Simulation summary

formula	symmetry	system	theory	remark	surface energy σ [J/m²]
Hg₂CdTe₃ (010) surface	Imm2	20.7 Å film	AM05	doubtful: it includes the strain energy of another functional's geometry	0.21
GeS (112̄0) surface	R3m	5.6 Å film	PBE	-	0.28
ZnCo (112̄0) surface	P6̄m2	6.4 Å film	PET-OMat-S (machine-learned potential)	-	1.43
Al₂CuCo (110) surface	P4/mmm	8.2 Å film	vdW-DF-cx	doubtful: it includes the strain energy of another functional's geometry	1.92
ordered Al₀.₂₅Ga₀.₇₅N (010) surface	Cm	7.9 Å film	PBEsol	-	2.02
AlGaS₃ (100) surface	C2/m	22.7 Å film	PET-MAD-S 1.6 (machine-learned potential)	-	0.23
C49 TiSi2	Cmcm	(001) surface, 5.3 Å film	PBEsol	doubtful: it includes the strain energy of another functional's geometry	1.94
beta-Ga₂O₃ (100) surface	-	5.9 Å film	PBE	doubtful: it includes the strain energy of another functional's geometry	0.35
AlGa₂P₃ (010) surface	Imm2	11.7 Å film	PBE	-	0.72
GeHfO₄ (100) surface	Cmmm	9.8 Å film	PET-OMat-S (machine-learned potential)	-	0.91
Nb₂Ta₂CN₃ (010) surface	C2/m	7.5 Å film	PBE	doubtful: it includes the strain energy of another functional's geometry	2.85
GaIn₂Sb₃ (112̄0) surface	P3m1	6.8 Å film	RPBE+D3	doubtful: it includes the strain energy of another functional's geometry	0.54
WTiC (112̄0) surface	P3m1	7.5 Å film	PBE	-	3.27
rock-salt SrS (110) surface	-	12.8 Å film	PET-OMAD-S (machine-learned potential)	-	0.88
NiCu5	C2/m	(010) surface, 5.4 Å film	PBE	-	1.64
Pt2GeSi	Pmma	(100) surface, 4.9 Å film	r²SCAN	doubtful: it includes the strain energy of another functional's geometry	0.63
ordered In₀.₅Ga₀.₅N (010) surface	Cm	5.0 Å film	PBEsol	-	1.65
AgZr₂ (001) surface	I4/mmm	6.1 Å film	PBE	-	2.29
ordered SnS₀.₅Te₀.₅ (112̄0) surface	R3̄m	4.3 Å film	PW91	doubtful: it includes the strain energy of another functional's geometry	0.10
AlGaO₃ (0001) surface	R3̄	17.9 Å film	LDA	doubtful: it includes the strain energy of another functional's geometry	1.24
ReW₂ (001) surface	Fmmm	6.6 Å film	PBEsol	doubtful: it includes the strain energy of another functional's geometry	3.68
FeCo (010) surface	Cmme	4.0 Å film	revPBE	doubtful: it includes the strain energy of another functional's geometry	2.31
demicheleite-(I) (BiSI)	Pnma	(010) surface, 8.4 Å film	BLYP	doubtful: it includes the strain energy of another functional's geometry	0.14
CuLaSb₂ (100) surface	P4/nmm	4.3 Å film	PET-MAD-S 1.6 (machine-learned potential)	-	0.72
NiMo (110) surface	P4/mmm	7.4 Å film	PBE	doubtful: it includes the strain energy of another functional's geometry	2.45
L12 AlFe3	Pm-3m	(111) surface, 8.3 Å film	MEAM (force field)	-	1.87
TaAl	P4/mmm	(110) surface, 7.9 Å film	SevenNet-l3i5 (machine-learned potential)	-	2.00
chalcopyrite GaCuSe₂ (110) surface	I4̄2d	4.0 Å film	RPBE	doubtful: it includes the strain energy of another functional's geometry	0.18
OsMo (112̄0) surface	P6̄m2	5.5 Å film	PBE	doubtful: it includes the strain energy of another functional's geometry	3.11
TiN (110) surface	-	8.9 Å film	WC	doubtful: it includes the strain energy of another functional's geometry	2.93
rutile-type CaBr₂ (001) surface	-	6.6 Å film	MACE-MPA-0 (machine-learned potential)	-	0.36
IrNiSi2	Pmc21	(010) surface, 17.9 Å film	PBE	-	2.59